Simulation summary

crystal, case, theory, remark, quadrupole coupling C_Q of ¹⁷O [MHz]
low-density amorphous structure of InGaZnO4 at 4.75 grams per cubic centimetre, "O atom (bonded to 1 In, 1 Ga and 1 Zn; to 2 In, 1 Ga and 1 Zn without the defect; 3.45 Å from the defect) at an O vacancy (charge +2; the missing O was bonded to 3 In and 1 Ga; nearest metals In at 2.4 Å, In at 2.6 Å, Ga at 2.7 Å, In at 3.0 Å and Zn at 3.6 Å)", HSE06 on r2SCAN geometries, "such values missed their lab check; a learned potential made the glass; the structure isn't a minimum in HSE06; includes a lasting rearrangement of the glass; the sign means little, as η is near 1", 5.04